Simulation summary

* an O vacancy with added 2 H near the interface of amorphous Al2O3 on amorphous InGaZn4O7, 6.4 Å into the amorphous InGaZn4O7 from interface 1: HSE06 (remark: one site in one model; a lower structure may be missing; the passivant doesn't stay bonded at the defect; includes a wider rearrangement of the stack; not checked against measurements) binding energy of 2 H atoms relative to separate interstitials 6.9 Å into amorphous InGaZn₄O₇ (positive if bound), Fermi level at the amorphous InGaZn₄O₇ valence-band edge -0.46 eV, E_bind (>0 if bound) with respect to 2 separate H_i at 6.9 Å inside a-InGaZn₄O₇, EF at the a-InGaZn₄O₇ mid-gap -0.46 eV
* Mo_2 cluster on hydroxylated α-Al₂O₃(0001) with 15.3 bridging OH groups per nm², unreacted with the surface: HSE06+D3(BJ)//r2SCAN+rVV10 (remark: the same calculation in r2SCAN+rVV10 missed its lab check; the flat form isn't level) energy of the heaped or upright form less the flat-lying form -0.24 eV
* dissociative electron ionisation of an isolated InFI₂ molecule into InFI⁺, atomic iodine and 2 outgoing electrons: CCSD(T)//ωB97X-D3(BJ) (remark: not checked against measurements) minimum energy thermochemically required for the reaction at 0 K 10.58 eV
* gas-phase DEA channel CoCl(NH₂) + e⁻ → CoCl + NH₂⁻: PBE0-D3(BJ)//ωB97X-D3(BJ) (remark: not checked against measurements) minimum energy thermochemically required for the reaction at 0 K 2.84 eV
* isolated Mo adatom on W(211): transition-state theory on r2SCAN+rVV10 with PBEsol's prefactor (remark: this method missed its lab check on barriers; the program warned about an electronic state; the slab's magnetism may be an artefact; the prefactor is assumed, and may be tenfold off) rate constant kex(25 °C) per path for exchange with a surface atom 1.3e-21 s⁻¹, rate constant kex(100 °C) per path for exchange with a surface atom 6.6e-15 s⁻¹, rate constant kex(250 °C) per path for exchange with a surface atom 2.9e-07 s⁻¹, rate constant kex(400 °C) per path for exchange with a surface atom 0.0049 s⁻¹
* the reaction SiH3OC(CH3)(CHC(CH3)(O))* → acac* + SiH3* on Mo(111), acac: acetylacetonate: r2SCAN+rVV10//rev-vdW-DF2 (remark: not checked against measurements; a lower, chelated state may have been missed) reaction energy at infinite separation of the adsorbed species -2.00 eV
* a-InGaZnO₄ (low density, 5.53 g/cc), H atom (neighbours Ga at 1.58 Å (which has 3 O); nearest O at 2.76 and 2.87 Å) at an O vacancy holding one H (charge -1; as H on metal; the missing O was bonded to 2 In and 1 Ga; nearest metals Ga at 2.0 Å, In at 2.6 Å, In at 2.9 Å, Ga at 2.9 Å and Zn at 3.3 Å): HSE06 on r2SCAN geometries (remark: such values missed their lab check, which had only other elements; a learned potential made the glass; metals trap two of the electrons, and in HSE06 such forms are almost never as stable as charge +1) NQCC C_Q for ²H 0.067 MHz, electric-field-gradient (EFG) asymmetry η 0.14
* Cl/MoSi₂(112) (tetragonal, Si termination, O precoverage 12.1 nm⁻²), 1.24 nm² cell: rev-vdW-DF2 (remark: the surface itself rearranges; the layer has a lower arrangement that the search missed; may include a further rebuilding of the surface) Bader net charge Q_ads -0.73 e, change in surface work function after adsorption 0.20 eV, harmonic ν_max of the adsorbate 335 1/cm
* a-In–Ga–Zn–O with cation ratio In:Ga:Zn = 4:1:1, O atom (bonded to 1 In, 1 Ga and 2 Zn; 3.35 Å from the defect) at an O vacancy (charge 0; the missing O was bonded to 3 In and 1 Zn; nearest metals In at 1.7 Å, In at 2.1 Å, Zn at 2.3 Å, In at 2.4 Å and Zn at 3.3 Å): r²SCAN (remark: not checked against measurements; a learned potential made the glass; it may ionize in a larger cell; with the core hole its sign may differ) initial-state O 1s binding energy relative to the average for oxygen in the defect-free film 0.01 eV, O 1s BE shift (initial state only, same atom, defective minus pristine) 0.12 eV
* a-In-Zn-O (cation ratio In:Zn = 1:5), In atom (bonded to 5 O at 2.03 to 2.27 Å), defect-free, quenched sample 1: LAK on r2SCAN geometries (remark: such values missed their lab check, which had only other elements; a learned potential made the glass) ¹¹⁵In quadrupolar coupling constant C_Q -318 MHz
* ordered Hf₀.₅Zr₀.₅O₂ (Pc), Ta_Hf center, polar orthorhombic phase, Hf and Zr in alternate (001) planes, charge +1: r²SCAN (remark: such values missed their lab check, which had only other elements; the frozen core may make Hf's shifts 10 to 20% too large) initial-state Hf 4f core-level shift (CLS) in binding energy vs. pristine bulk, mean over 2 atoms 3.5 Å from the defect centre 0.15 eV, defect-induced change in the 4f binding energy of one hafnium atom 3.8 Å from the center of the defect (initial-state model, relative to the perfect crystal) 0.19 eV
* chlorine-terminated Si(001)-2×1 surface, reaction SiH4(g) + Cl* → H* + SiH3Cl(g) (exchange with a surface group; the two bonds swap partners) at a surface Ge atom next to Si, 2.36 nm² cell: rev-vdW-DF2//r2SCAN+rVV10 (remark: not checked against measurements; other bonds change too) reaction energy after desorption of the gaseous product, relative to the separated reactants -0.19 eV, product-complex energy relative to the separated reactants (products adsorbed, not yet desorbed) -0.07 eV